According to rev-vdW-DF2, AlB3N4 [Imm2] (at 1.5 GPa) (remark: doubtful) has an orientationally averaged effective hole mass (harmonic average) of 1.125 m0.